formula, space group, system, theory, substitutional energy [eV]
CuInSiSe₄, I4̄, "point defect Al_Si, site fraction 1/5", DFT (PBEsol), -0.32